Simulation summary

The (100) surface of GaInAlN₃ in C2/m (15.0 Å thin film) was studied in LDA, where its electron affinity equals 6.81 eV.
In-site Sn (Sn_In) in InS in Pnnm (site fraction 1/16) was studied in r2SCAN+D3(BJ) (remark: doubtful), where its ΔE_sub equals 1.08 eV.
Neutral S on the Se site (S_Se) in ordered CdS₀.₅Se₀.₅ in P4/mmm (32 atoms/cell) was studied in r²SCAN (remark: doubtful), where its DOS within ~0.4 eV of EF equals 0.046 states/eV per atom.
The (100) surface of TaNiAl₂ in I4̄m2 (7.6 Å thin film) was studied in LDA, where its WF equals 4.05 eV.